Simulation summary

When an O atom (bonded to H, and to Ti of the surface) of intact adsorbed OH on pristine TiN (100) facet (coverage 0.86 per nm²) is calculated with r2SCAN ΔSCF on r2SCAN+rVV10 geometries (remark: not checked against measurements), the O 1s BE shift from O with 2 bonded H neighbors in H2O vapor (WF of the adsorbate-free surface added) is -6.01 eV, the initial-state O 1s CLS vs O bonded to 2 H in H2O(g), after adding Φ of the adsorbate-free surface is -1.55 eV and the screening contribution ΔE_scr to the O 1s XPS shift from O with 2 H nearest neighbours in H2O vapour, after adding the surface's pre-adsorption work function is -4.46 eV. We ran r2SCAN ΔSCF on an O atom (bonded to 1 W at 1.92 Å and 2 Zr at 2.09 Å; 1.7 Å into the orthorhombic Hf0.5Zr0.5O2 from the electrode's outer plane that the polarization points towards) in a stack of slab of orthorhombic Hf0.5Zr0.5O2 between the (001) faces of two tungsten electrodes, with a further 6.0 O atoms per square nanometre (remark: atoms' shifts narrowly missed their lab check; one small model of the interface; the stack has a lower, rebuilt form; the shift's zero is unsure by a few tenths of an eV) and found that its ΔEB(O 1s) relative to the average at 3–5.5 Å from the metal in orthorhombic Hf0.5Zr0.5O2 is -0.35 eV. When an O atom (neighbours Ga at 1.86 Å (which has 4 O), In at 2.15 Å (6 O), In at 2.35 Å (6 O), In at 2.45 Å (6 O)) in a-InGaZnO4 model prepared by cooling at 270 K/ps (defect-free, quenched sample 1) is calculated with HSE06 ΔSCF on r2SCAN geometries (remark: not checked against measurements; a learned potential made the glass), the ΔBE(O 1s) relative to the O mean in the defect-free film is 0.08 eV. We ran PBEsol ΔSCF on r2SCAN geometries on the silicon-hydrogen pair (Si_Hf–H_i) in ordered Hf0.5Zr0.5O2 (space group Pc, No. 7) (polar orthorhombic phase, Hf and Zr in alternate (001) planes, charge -1, atom: O with 1 Si at 1.66 Å and 2 Zr at 2.10 to 2.28 Å, 1.7 Å from the defect) (remark: such values missed their lab check) and found that its O 1s BE shift referenced to the same crystallographic site in the pristine host is 0.90 eV and its O 1s core-level shift with respect to the site-averaged pristine bulk value is 0.68 eV. We ran r2SCAN ΔSCF on r2SCAN+rVV10 geometries on an O atom (in ClMoO2; bonded to Mo, and to Ti of the surface) of the adsorbed product of the step MoO2Cl2 → MoO2Cl* + Cl* on bare TiO2 anatase (101) surface (coverage 0.86 per nm²) (remark: not checked against measurements; the product may have lower forms) and found that its O 1s XPS chemical shift referenced to the O atom bonded to Mo in the free MoO2Cl2 molecule is -1.89 eV, its initial-state contribution to the O 1s core-level shift relative to O bonded to Mo in gas-phase MoO2Cl2 is -0.38 eV and its screening contribution to the O 1s binding energy shift with respect to O bound to Mo in gaseous MoO2Cl2 is -1.51 eV. When an O atom (neighbours Ga at 1.89 Å (which has 5 O), In at 2.08 Å (6 O), In at 2.12 Å (6 O); 2.73 Å from the defect) at interstitial H (charge -1; as H on metal; nearest metals In at 1.7 Å, In at 2.4 Å, In at 3.1 Å, Zn at 3.3 Å and Zn at 3.6 Å) in amorphous In-Ga-Zn oxide (In:Ga:Zn = 4:2:3) is calculated with HSE06 ΔSCF on r2SCAN geometries (remark: not checked against measurements; a learned potential made the glass; usually not the lowest form at this charge; without the cell's charged background, about 0.2 eV higher per unit of positive charge), the ΔBE(O 1s) relative to the O mean in the defect-free film is -0.30 eV. We ran r2SCAN ΔSCF on an O atom (neighbours Zn at 1.99 Å (which has 4 O), In at 2.12 Å (6 O), In at 2.16 Å (5 O), In at 2.34 Å (5 O); 2.47 Å from the defect) at interstitial H (charge -1; as H on metal; nearest metals In at 1.9 Å, In at 2.1 Å, In at 2.9 Å, In at 3.2 Å and In at 3.7 Å) in amorphous In-Ga-Zn oxide (In:Ga:Zn = 3:1:1) (remark: not checked against measurements; a learned potential made the glass; usually not the lowest form at this charge; includes a lasting rearrangement of the glass; without the cell's charged background, about 0.2 eV higher per unit of positive charge) and found that its ΔBE(O 1s) relative to the O mean in the defect-free film is -0.52 eV. We ran r2SCAN ΔSCF on an O atom (neighbours Zn at 1.96 Å (which has 4 O), In at 1.99 Å (4 O), In at 2.07 Å (5 O)) in amorphous In-Ga-Zn-O (In:Ga:Zn = 3:2:1) (defect-free, quenched sample 2) (remark: not checked against measurements; a learned potential made the glass) and found that its ΔBE(O 1s) relative to the O mean in the defect-free film is 0.05 eV. We ran r2SCAN ΔSCF on HSE06 geometries on an O atom (bonded to 2 Si at 1.59 to 1.62 Å with an angle of 132°; 4.7 Å into the amorphous Si2N2O from the interface) in a stack of Si(001)–Si2N2O interface (remark: atoms' shifts narrowly missed their lab check; one small model of the interface) and found that its O 1s XPS peak shift towards higher binding energy from the average position inside the amorphous Si2N2O is -0.01 eV. When an O atom (bonded to 1 Si at 1.60 Å and 1 Ga at 1.79 Å with an angle of 108°; 2.8 Å into the amorphous SiO2 from the interface at the N face (000-1) of GaN) in a stack of SiO2 on the polar faces of GaN is calculated with HSE06 ΔSCF (remark: atoms' shifts narrowly missed their lab check; one small model of the interface), the O 1s XPS peak shift towards higher binding energy from the average position inside the amorphous SiO2 is -1.60 eV. When an O atom (in C2H7O2Si; bonded to O and Si) of the adsorbed product of the step O-SiMe2(NMe2)* + H2O2 → O-SiMe2(OOH)* + HNMe2 (earlier: SiMe2(NMe2)2 binds at O-H and loses NMe2 as HNMe2) on α-cristobalite SiO2(101) with 4.9 single silanols per nm² (coverage 0.61 per nm²) is calculated with HSE06 ΔSCF on r2SCAN+rVV10 geometries (remark: not checked against measurements; the product may have lower forms; less sure, as electrons probably drifted into a level that the hole pulls down), the O 1s core-level shift with respect to O bound to H and another O in gaseous H2O2 is -2.01 eV. We ran HSE06 ΔSCF on an O atom (bonded to 1 In at 2.14 Å and 3 Hf at 2.21 to 2.40 Å; 1.5 Å into the amorphous HfO2 from the interface) in a stack of a-HfO2-coated a-InGaZnO4 (remark: atoms' shifts narrowly missed their lab check; one small model of the interface; the band offset between the layers probably has the wrong sign) and found that its O 1s XPS peak shift towards higher binding energy from the average position inside the amorphous InGaZnO4 is -0.04 eV. When an O atom (neighbours In at 2.09 Å (which has 5 O), In at 2.11 Å (5 O), In at 2.19 Å (6 O); H at 2.28 Å; 2.28 Å from the defect) at an O vacancy holding two H (charge 0; as two H on metals; the missing O was bonded to 1 In, 1 Ga and 1 Zn; nearest metals Zn at 1.5 Å, Ga at 2.0 Å, In at 2.2 Å, Ga at 2.8 Å and Zn at 3.7 Å) in amorphous In-Ga-Zn oxide (In:Ga:Zn = 2:1:1) is calculated with LAK ΔSCF on r2SCAN geometries (remark: not checked against measurements; a learned potential made the glass), the ΔBE(O 1s) relative to the O mean in the defect-free film is -0.54 eV. We ran HSE06 ΔSCF on r2SCAN geometries on an O atom (of a hydroxyl; neighbours Ga at 1.88 Å (which has 5 O), In at 2.21 Å (6 O); H at 0.971 Å; 0.97 Å from the defect) at interstitial H (charge +1; as a hydroxyl; nearest metals Ga at 2.4 Å, In at 2.4 Å, Zn at 2.5 Å, Ga at 2.6 Å and Ga at 2.9 Å) in amorphous In-Ga-Zn oxide (In:Ga:Zn = 2:3:1) (remark: a learned potential made the glass; without the cell's charged background, about 0.2 eV higher per unit of positive charge) and found that its ΔBE(O 1s) relative to the O mean in the defect-free film is 1.80 eV. We ran PBEsol ΔSCF on HSE06 geometries on an O atom (bonded to 2 Si at 1.63 to 1.66 Å with an angle of 133°; 1.2 Å into the Si from the interface) in a stack of SiO2 on Si(001) (model 4) (remark: atoms' shifts narrowly missed their lab check; one small model of the interface; includes this model's interface dipole) and found that its O 1s XPS peak shift towards higher binding energy from the average position inside the amorphous SiO2 is -1.30 eV, its initial-state component of the oxygen 1s chemical shift from the mean peak position inside the amorphous SiO2 is 0.14 eV and its core-hole screening contribution to the O 1s shift with respect to the average line in the interior of the amorphous SiO2 is -1.44 eV. When an O atom (neighbours In at 2.09 Å (which has 5 O), In at 2.13 Å (6 O), In at 2.27 Å (6 O), Zn at 2.30 Å (5 O)) in amorphous In-Zn oxide (In:Zn = 1:2) (defect-free, quenched sample 2) is calculated with r2SCAN ΔSCF (remark: not checked against measurements; a learned potential made the glass), the ΔBE(O 1s) relative to the O mean in the defect-free film is -0.03 eV.